{"formula": "AlCr₂C MAX phase", "case": "Ta(Cr) center, 1 in every 16 substituted", "xc": "r2SCAN", "remark": "doubtful: the cells may be in different spin or electronic states, so their differences needn't come from the stated change", "substitution energy [eV]": -1.62}